Simulation summary

Within ωB97X-D3(BJ), gaseous GaCl(NMe3) (name: chloro(trimethylamine)gallium) is found to have a Hirshfeld partial charge on gallium of 0.17 e, a Hirshfeld partial charge on chlorine of -0.34 e and a Hirshfeld charge on the trimethylamine ligand of 0.17 e.
gaseous GaMe2(NH2)⁺ (doublet, cation of: amidodimethylgallium) was studied in ωB97X-D3(BJ), where its Hirshfeld partial charge on gallium equals 0.68 e, its Hirshfeld charge on each CH3 ligand equals -0.02 e, its total Hirshfeld charge of the coordinated NH2 group equals 0.35 e, its Hirshfeld spin population ρ_spin(Ga) equals 0.02, its Hirshfeld spin on each CH₃ ligand equals 0.03 and its Hirshfeld spin population on the NH2 ligand equals 0.93.
Within ωB97X-D3(BJ), gaseous GaHMeCl⁺ (doublet, cation of: chlorohydrido(methyl)gallium) is found to have a Hirshfeld partial charge on gallium of 0.71 e, a Hirshfeld charge of the monatomic H ligand on the Ga center of 0.01 e, a total Hirshfeld charge of the methyl group of 0.30 e, a Hirshfeld partial charge on chlorine of -0.02 e, a Hirshfeld spin population ρ_spin(Ga) of 0.16 and a Hirshfeld spin density on the terminal H of the central Ga atom of 0.07.
Within ωB97X-D3(BJ), gaseous GaMe2(NMe2)⁺ (doublet, cation of: (dimethylamido)dimethylgallium) is found to have a Hirshfeld partial charge on gallium of 0.65 e, a Hirshfeld charge on each CH3 ligand of -0.04 e, a net charge on the dimethylamino ligand from Hirshfeld population analysis of 0.44 e, a Hirshfeld spin population ρ_spin(Ga) of 0.04, a Hirshfeld spin on each CH₃ ligand of 0 and a dimethylamido ligand spin population from Hirshfeld analysis of 0.96.
gaseous Ga(NCO)3⁺ (doublet, cation of: tris(isocyanato)gallium) was studied in ωB97X-D3(BJ), where its Hirshfeld partial charge on gallium equals 0.87 e, its least positive Hirshfeld charge on one isocyanato ligand equals -0.13 e, its most positive Hirshfeld charge on one isocyanato ligand equals 0.39 e, its Hirshfeld spin population ρ_spin(Ga) equals 0.02, its lowest Hirshfeld spin population on one isocyanato ligand equals 0.01 and its highest Hirshfeld spin population on one isocyanato ligand equals 0.97.
gaseous Ga(tBu)2 (name: bis(tert-butyl)gallium) was studied in ωB97X-D3(BJ), where its Hirshfeld partial charge on gallium equals 0.29 e, its Hirshfeld charge on each tert-butyl ligand equals -0.14 e, its Hirshfeld spin population ρ_spin(Ga) equals 0.67 and its Hirshfeld spin population on each tert-butyl ligand equals 0.16.
Within ωB97X-D3(BJ), gaseous GaMe(NEt2)⁻ (singlet, anion of: (diethylamido)(methyl)gallium) is found to have a Hirshfeld partial charge on gallium of -0.15 e, a total Hirshfeld charge of the methyl group of -0.38 e and a diethylamido (NEt2) Hirshfeld group charge of -0.47 e.